Simulation summary

F/Al(100) at a coverage of 12.6 atoms/nm², recoil ejection of F from the surface, fluorine at the very top of the slab, attached through 2 F–Al bonds, recoiling perpendicularly outward, 0 K, 1.27 nm² cell | r2SCAN molecular dynamics (remark: not checked against measurements) | estimated final outward KE of ejected F following a recoil of 11.43 eV: 2.38 eV